DFT results

When tetragonal InNdO (#129) is calculated with hybrid DFT (HSE06), the net magnetic moment is 1.02 μB/atom.